orthorhombic VAl (No. 51) by r2SCAN -> optical reflectivity R at 450 nm 52 %, optical reflectivity R at 550 nm 52 %, optical reflectivity R at 633 nm 53 %, optical reflectivity R at 650 nm 54 %
beta-FeB by r2SCAN -> plasma frequency 3.17 eV, root mean square (RMS) electron velocity on the Fermi surface 2.72 ×10⁵ m/s, ρλ 14.7 ×10⁻¹⁶ Ω m², minimum plasma frequency 2.27 eV, plasma frequency along the direction where it is highest 3.68 eV, resistivity scaling figure of merit ρλ for the best axis 11.5 ×10⁻¹⁶ Ω m²
monoclinic LiLaMg11 (No. 12) by r2SCAN -> plasma frequency 3.72 eV, root mean square (RMS) electron velocity on the Fermi surface 5.64 ×10⁵ m/s, ρλ 21.9 ×10⁻¹⁶ Ω m², minimum plasma frequency 2.98 eV, plasma frequency along the direction where it is highest 4.68 eV, resistivity scaling figure of merit ρλ for the best axis 14.6 ×10⁻¹⁶ Ω m²
orthorhombic GdMoC2 (No. 62) by r2SCAN -> gadolinium 5d density of states at the Fermi energy per eV per gadolinium atom 0.27, gadolinium 4f density of states at the Fermi energy per eV per gadolinium atom 0.042, molybdenum 4d density of states at the Fermi energy per eV per molybdenum atom 0.55, carbon 2p density of states at the Fermi energy per eV per carbon atom 0.18